With rigid-ion Morse (force field), we obtain for LN-type zinc metatitanate (-1.5% (0001) biaxial strain) an energy relative to the unstrained cell of 5.965 meV/atom and a mean in-plane stress, positive in tension of -6.406 GPa.

With HISS, we obtain for Ru2Si (P-62m) (on the lattice of Co2Si) a calculated band gap of 0.00 eV.

With HSE06, we obtain for rhombohedral Co2 Pd1 Sn4 (R-3m) (+2.25% (0001) biaxial strain) (remark: without LO-TO splitting) a highest zone-center phonon frequency of 212 cm⁻¹.

Calculations on high-temperature Ru2Ge3 (+1.5% (001) biaxial strain) with r2SCAN (remark: without LO-TO splitting) yield a highest zone-center phonon frequency of 315 cm⁻¹.

With PBEsol, we obtain for rhombohedral Cu2 Ni3 Sn2 (R-3m) (lattice parameters set to Au2Ni3Sn2 values) a resistivity at 300 K of 19.8 μΩ cm.

Calculations on LiInTe2 (R-3m) (on the lattice of LiLuTe2) with HSE06 yield a calculated smallest direct gap of 0.592 eV. Experimentally, unstrained LiInTe2 (chalcopyrite, I-42d) has a band gap of 1.46 eV.

With r2SCAN, we obtain for hexagonal C1 Ga1 W2 (P6_3/mmc) a volume of 13.2 Å³ per atom.

With N12, we obtain for tetragonal Ga2 Mg1 N4 Sn1 (I-42m) a mean electron effective mass of 0.15 electron masses.